stishovite (SiO2) (P42/mnm), (100) surface, 10.6 Å film; PBE; mean nearest-neighbor separation 1.750 Å; slab thickness between the outermost nuclei 10.27 Å; shortest interatomic distance d_min 1.700 Å
AlIn₅N₆(101̄0) slab (P31m), film thickness 10.5 Å; PBE; mean nearest-neighbor separation 2.040 Å; slab thickness between the outermost nuclei 9.064 Å; shortest interatomic distance d_min 1.891 Å
CrB₄(110) slab (Immm), film thickness 9.7 Å; PBEsol; mean nearest-neighbor separation 1.775 Å; slab thickness between the outermost nuclei 7.994 Å; shortest interatomic distance d_min 1.641 Å
ZrNi₄As₂(001) slab (P4₂/mnm), film thickness 3.7 Å; PBEsol; mean nearest-neighbor separation 2.373 Å; slab thickness between the outermost nuclei 2.539 Å; shortest interatomic distance d_min 2.333 Å
rocksalt YN(001) slab (Fm3̄m), film thickness 12.3 Å; PBE; mean nearest-neighbor separation 2.371 Å; slab thickness between the outermost nuclei 9.667 Å; shortest interatomic distance d_min 2.342 Å
MgIn₅(101̄0) slab (P6̄2m), film thickness 15.1 Å; PBE; mean nearest-neighbor separation 3.203 Å; slab thickness between the outermost nuclei 12.98 Å; shortest interatomic distance d_min 3.162 Å
TaNbO₅(100) slab (Pmn2₁), film thickness 3.8 Å; LDA; mean nearest-neighbor separation 1.851 Å; slab thickness between the outermost nuclei 2.250 Å; shortest interatomic distance d_min 1.807 Å
AuAl(100) slab (P2₁/m), film thickness 19.1 Å; PBE; mean nearest-neighbor separation 2.609 Å; slab thickness between the outermost nuclei 17.68 Å; shortest interatomic distance d_min 2.583 Å
orthorhombic PdSe2 (Pbca), (100) surface, 9.5 Å film; PBE; mean nearest-neighbor separation 2.476 Å; slab thickness between the outermost nuclei 7.837 Å; shortest interatomic distance d_min 2.400 Å
Mn₂CuSn(100) slab (Ama2), film thickness 4.3 Å; PBEsol; mean nearest-neighbor separation 2.588 Å; slab thickness between the outermost nuclei 2.866 Å; shortest interatomic distance d_min 2.489 Å
SnPb₂CGe₂(100) slab (I4̄m2), film thickness 6.2 Å; PBEsol; mean nearest-neighbor separation 2.400 Å; slab thickness between the outermost nuclei 5.352 Å; shortest interatomic distance d_min 1.275 Å
NbWCr₂N₂(100) slab (P4/nmm), film thickness 9.0 Å; PBE (remark: doubtful); mean nearest-neighbor separation 2.012 Å; slab thickness between the outermost nuclei 7.996 Å; shortest interatomic distance d_min 1.860 Å